DFT results

At the r²SCAN with HSE06 band edges level, a Dy-for-Sr substitution (Dy_{Sr}) in Sr₇ZrB₆O₁₈ (R-3) (Wyckoff position 3a (0, 0, 0)) (remark: further charges may be stable) shows a N_unpaired (excluding 4f, q = +1) of 0.00 and a N_unpaired (excluding 4f, q = 0) of 1.

At the r²SCAN with HSE06 band edges level, a vacancy on the Pr sublattice (V_{Pr}) in InPrO₃ perovskite (remark: further charges may be stable) shows a N_unpaired (excluding 4f, q = +3) of 0.00, a N_unpaired (excluding 4f, q = +1) of 0.00, a N_unpaired (excluding 4f, q = -2) of 1 and a N_unpaired (excluding 4f, q = -3) of 0.00.

At the r²SCAN with HSE06 band edges level, a Zr-for-Nd substitution (Zr_{Nd}) in CuNdS₂ (P2₁/c) (remark: further charges may be stable) shows a N_unpaired (excluding 4f, q = +1) of 0.00 and a N_unpaired (excluding 4f, q = 0) of 1.

According to r²SCAN with HSE06 band edges, a Pr-for-Zn substitution (Pr_{Zn}) in ZnBeSi₂As₄ (I-4) has a N_unpaired (excluding 4f, q = +1) of 0.00, a N_unpaired (excluding 4f, q = 0) of 1 and a N_unpaired (excluding 4f, q = -1) of 0.00.

At the r²SCAN with HSE06 band edges level, a Pr-for-Na substitution (Pr_{Na}) in RuYNaH₆ (F-43m) (remark: further charges may be stable) shows a N_unpaired (excluding 4f, q = +2) of 0.00 and a N_unpaired (excluding 4f, q = +1) of 1.

According to r²SCAN with HSE06 band edges, Sm on Ca's site in Ba2CaPd3O6 (Fmmm) (remark: further charges may be stable) has a N_unpaired (excluding 4f, q = +1) of 0.00 and a N_unpaired (excluding 4f, q = 0) of 1.

According to r²SCAN with HSE06 band edges, a Hf-for-Tb substitution (Hf_{Tb}) in TbPO₄ (I4₁/amd) has a N_unpaired (excluding 4f, q = +1) of 0.00, a N_unpaired (excluding 4f, q = 0) of 1 and a N_unpaired (excluding 4f, q = -1) of 2.

According to r²SCAN with HSE06 band edges, Co on Er's site in KErO2 (R-3m) (remark: further charges may be stable) has a N_unpaired (excluding 4f, q = +3) of 3, a N_unpaired (excluding 4f, q = +2) of 2, a N_unpaired (excluding 4f, q = 0) of 4, a N_unpaired (excluding 4f, q = -1) of 3 and a N_unpaired (excluding 4f, q = -2) of 2.

According to r²SCAN with HSE06 band edges, a Dy-for-Cd substitution (Dy_{Cd}) in CdMgSi₂P₄ (I-4) has a N_unpaired (excluding 4f, q = +1) of 0.00 and a N_unpaired (excluding 4f, q = 0) of 1.

According to r²SCAN with HSE06 band edges, a Mg-for-Tm substitution (Mg_{Tm}) in Tm₄O₇BCl (P2₁/c) (crystallographic site 4e, x/a = 0.32, y/b = 0.61, z/c = 0.78) (remark: further charges may be stable) has a N_unpaired (excluding 4f, q = +2) of 1, a N_unpaired (excluding 4f, q = 0) of 1 and a N_unpaired (excluding 4f, q = -1) of 0.00.

According to r²SCAN with HSE06 band edges, a Ho-for-Sr substitution (Ho_{Sr}) in Mg₂SrS₃ (P-3m1) (remark: further charges may be stable) has a N_unpaired (excluding 4f, q = +1) of 0.00 and a N_unpaired (excluding 4f, q = 0) of 1.

At the r²SCAN with HSE06 band edges level, interstitial Dy in DyPS4 (I41/acd) shows a N_unpaired (excluding 4f, q = +3) of 0.00, a N_unpaired (excluding 4f, q = +1) of 0.00 and a N_unpaired (excluding 4f, q = 0) of 1.

At the r²SCAN+rVV10 with HSE06 band edges level, a Nd-for-vanadium substitution (Nd_{V}) in VO₅P (P4/n) shows a N_unpaired (excluding 4f, q = +2) of 0.00, a N_unpaired (excluding 4f, q = 0) of 0.00, a N_unpaired (excluding 4f, q = -1) of 1 and a N_unpaired (excluding 4f, q = -2) of 0.00.

At the r²SCAN with HSE06 band edges level, a Tm-for-Y substitution (Tm_{Y}) in Y₂S₃ (Pnma) (4c position, (x, y, z) = (0.01, 0.25, 0.19)) shows a N_unpaired (excluding 4f, q = +1) of 1 and a N_unpaired (excluding 4f, q = 0) of 0.00.

At the r²SCAN with HSE06 band edges level, a Gd-for-Zn substitution (Gd_{Zn}) in Be₂ZnSe₃ (Cc) shows a N_unpaired (excluding 4f, q = +1) of 0.00, a N_unpaired (excluding 4f, q = 0) of 1 and a N_unpaired (excluding 4f, q = -1) of 0.00.

At the r²SCAN+rVV10 with HSE06 band edges level, Nd on Ca's site in Ca5MgTe6 (C2/m) (site 4g at 0 0.33 0) shows a N_unpaired (excluding 4f, q = +1) of 0.00 and a N_unpaired (excluding 4f, q = 0) of 1.